fcc Ir(100) surface covered by a thin SiC layer quenched from the melt, layer of 44 atoms per nm², mean of 2 samples, 118 Å² surface cell | r2SCAN + Boltzmann transport (remark: this method missed its lab check; a learned potential made the layer) | diffuseness 1 - p of electron scattering (share of drift momentum lost, 0 if specular): 0.711 | added resistivity times thickness per surface of a thick film: 5.27 μΩ cm nm
α-cristobalite SiO$_2$(101) surface with 4.9 single silanol groups per nm², surface O atom (bonded to H and Si, and to Ga of the adsorbate; 0.1 Å above the adsorbate-free surface's top heavy atom) beside intact adsorbed Ga(NMe2)3, coverage 0.61 per nm² | r2SCAN on r2SCAN+rVV10 geometries (remark: at best metastable, as a reacted form is lower) | Bader charge of O (ground state): -1.44 e | Bader charge of O (with the core hole, counting its charge): -0.88 e
one In atom on free-standing pristine monolayer h-BN, at the transition state for passing through | r2SCAN+rVV10 | deformation energy of the sheet: 13.32 eV
wurtzite beryllium oxide (space group P6$_3$mc), phosphorus interstitial defect ($\mathrm{P_{i}}$), in the lowest form on its migration path | PBEsol (remark: a rival form or path lies close; not checked against measurements) | relaxation volume (charge -1, Fermi level at the valence band top): 24.6 Å³ | relaxation volume (charge -1, Fermi level at the conduction band bottom): 16.9 Å³
Al at the Σ11 (332)[1-10] symmetric tilt grain boundary in bcc Mo, substituting for Mo, 4.3 solute atoms per nm² | PBEsol + Landauer transport (remark: the same calculation in r2SCAN missed its lab check on pure metals' clean boundaries; may not be converged) | specific resistance added to the clean boundary's: -0.044 fΩ m² | specific resistance: 0.841 fΩ m² | mean electron reflection probability: 51.2 % | Landauer conductance per area: 0.6084 ×10¹⁵ S/m²
InGaZnO$_4$ with an amorphous structure, Zn atom (bonded to 5 O; 2.51 Å from the defect) at interstitial H (charge +1; as a hydroxyl; nearest metals Ga at 2.4 Å, Zn at 2.5 Å, Zn at 2.7 Å, Zn at 2.8 Å and Ga at 3.0 Å) | r²SCAN (remark: such values missed their lab check; a learned potential made the glass) | quadrupole coupling C_Q of ⁶⁷Zn: 27.9 MHz | field-gradient asymmetry η: 0.41
unmodified gold (111), ordered monolayer of the phosphonic acid C8H19O3P (R-PO(OH)2 → RPO3* + H2, R = octyl), 4.58 molecules per nm², 1 per cell | rev-vdW-DF2 (remark: this kind of calculation missed its lab check; such changes were mostly too negative; without the herringbone reconstruction) | change in work function on coating: -0.05 eV
Ru(0001) (clean surface), N atom (in C2H6N; bonded to 2 C, and to 2 Ru of the surface) of the adsorbed product of the step Hf(NMe2)4 → Hf(NMe2)3* + NMe2*, coverage 0.99 per nm² | r2SCAN ΔSCF on r2SCAN+rVV10 geometries (remark: its lab check passed, but had no case like this; the product may have lower forms) | core-level N 1s binding energy (from the Fermi level, calibrated to one measured line): 398.44 eV